DFT results

r²SCAN+rVV10 run on P4/nmm BiOCl(001) on Fm-3m BaTe(100) finished: work of separation (WoS) = 0.260 J m-2, shortest nearest-neighbour distance across the interface = 3.27 angstrom, interface dipole = 0.0994 eV